Calculated properties

bare β-Ga2O3 (010) surface, surface O atom (bonded to 4 Ga; 1.6 Å below the adsorbate-free surface's top heavy atom) beside reacted H2S (split into SH (on Ga) and H (on O)), coverage 0.73 per nm² | r2SCAN+rVV10 (remark: the surface is metastable, as it has a lower form; other products may be lower) | shortest O-Ga bond distance 1.92 Å | d_max(O–Ga) 2.12 Å
OH-terminated amorphous InGaZnO4 (6.9 OH nm⁻²), surface O atom (bonded to 2 Ga, and to Sn of the adsorbate; 1.6 Å below the adsorbate-free surface's top heavy atom) beside the adsorbed product of the step O-Sn(NMe2)3* + H2O → O-Sn(NMe2)2(OH)* + HNMe2 (earlier: Sn(NMe2)4 binds at O-H and loses NMe2 as HNMe2), coverage 0.86 per nm² | r2SCAN+rVV10 (remark: one small patch, and a learned potential made the glass; the surface is metastable, as it has a lower form; the product may have lower forms) | shortest O-Ga bond distance 1.80 Å | d_max(O–Ga) 1.86 Å | O(surface)-Sn(adsorbate) bond distance 2.22 Å